crystal	space group	case	theory	remark	result
Cs₂LiAlCl₆	Fm3̄m	biaxially strained by +1.5% in the (111) plane	PET-OMAD-S+D3(BJ) (machine-learned potential)	without LO-TO splitting	highest zone-center phonon frequency 341 cm-1
La₂SSeH₂	P3̄m1	-	PBEsol	-	static dielectric constant 15
HfAuIn	F-43m	-	GW (G0W0@r2SCAN)	-	calculated smallest direct gap 1.296 eV
LaNiGe2	R-3m	-	SG4	-	volume 19 Å³/atom
Zr2Ir2BiSb	P-4m2	-	PET-OMAD-S (machine-learned potential)	-	lowest optical phonon at the zone centre (negative if imaginary) 85.41 cm⁻¹
MgSc₂ZrO	P4/mmm	-	WC	-	density of states within about 0.2 eV of the Fermi level 0.623 states/eV per atom
MgHf₂O₅	Cmcm	-	PBEsol	-	calculated smallest direct gap 4.762 eV
Sn₄S₅	I4/m	biaxially strained by +2.4% in the (110) plane	r2SCAN+D3(BJ)	-	volume 25 Å³/atom
KBiF₄	P4/mmm	-	SevenNet-l3i5 (machine-learned potential)	without LO-TO splitting	highest zone-center phonon frequency 356 cm-1
Au4AgSn3	Pmm2	-	PET-OMat-S (machine-learned potential)	without LO-TO splitting	highest zone-center phonon frequency 166 cm-1
zirconium diphosphide	P6/mmm	-	r2SCAN	-	lowest optical phonon at the zone centre (negative if imaginary) 69.64 cm⁻¹
CsBa₂TaO₅	Immm	-	MACE-MPA-0 (machine-learned potential)	-	volume 19 Å³/atom
tribarium diantimonide	P3̄m1	-	PET-OMat-S (machine-learned potential)	without LO-TO splitting	highest zone-center phonon frequency 106 cm-1
NbNi₄Al₅	P4/mmm	-	PBEsol	-	bulk modulus 169 GPa
Co4GaAl3	Pmmm	-	LDA	doubtful: it includes the strain energy of another functional's geometry	formation energy -0.5 eV/atom
RbTaF₃	Pm3̄m	-	PET-OMAD-S (machine-learned potential)	-	volume 16 Å³/atom
YSc2GaN4	Pm	-	SevenNet-0 (machine-learned potential)	-	volume 14 Å³/atom
RhCo₄	R3̄m	-	r2SCAN+rVV10	doubtful: it includes the strain energy of another functional's geometry	formation energy 0.0 eV/atom
Ti₃WAl₄	C2	-	PBEsol	-	formation energy -0.2 eV/atom
SnVGe₂	Pmc2₁	-	MGGAC	doubtful	density of states within about 0.2 eV of the Fermi level 0.674 states/eV per atom
Cs2ThCl4IBr	Cm	-	r2SCAN	-	volume 38 Å³/atom
rhombohedral barium bismuthate	R3̄	strained +1.12% in shear between [11̄00] and [0001]	PET-OMAD-S (machine-learned potential)	doubtful: the cells may differ in a second way, such as a distortion that only some of them made, so their differences needn't come from the stated change	energy relative to the unstrained cell -0.478 meV/atom; shear stress 0.274 GPa
BaIn₂PbCl₆	R3	-	WC	-	calculated band gap 3.0 eV
MgCd3STe3	P3m1	-	HSE06	-	calculated smallest direct gap 1.630 eV; hole mass (harmonic mean over directions) 0.314 m_e
V₃Mo₃Au₂	R32	constrained to the V₃Mo₃Ni₂ lattice	LDA	-	density of states within about 0.2 eV of the Fermi level 1.256 states/eV per atom
NbTaMo₄	Cmm2	-	HSE12	-	volume 16 Å³/atom
In₃Ga₂N₅	R3m	-	PET-OMAD-S (machine-learned potential)	-	formation energy -0.2 eV/atom
InGaAlAs₃	Cm	-	PBEsol	-	calculated smallest direct gap 0.516 eV
Nb3Ti4Mo	P4/mmm	-	PET-OMat-S (machine-learned potential)	-	formation energy 0.0 eV/atom
NbRhSn	F-43m	-	QSGW	-	calculated smallest direct gap 1.556 eV
Pd₂Au	C2/c	-	BLYP	-	volume 18 Å³/atom
Sr₂Sn	Fm3̄m	-	LDA	-	hole mass (harmonic mean over directions) 0.430 m_e; shear modulus (Hill average) 17.08 GPa; Young's modulus (Hill average) 42.97 GPa; elastic constant C11 58.22 GPa; elastic constant C12 15.31 GPa